Calculated properties

1. isolated Mn adatom on Pt(111) at an A step (square microfacet): transition-state theory on PBEsol (remark: the same calculation in r2SCAN+rVV10 missed its lab check on barriers; only a scale, as the barrier is under 3 kT) terrace hopping rate per path at 400 °C 1.5e+11 s⁻¹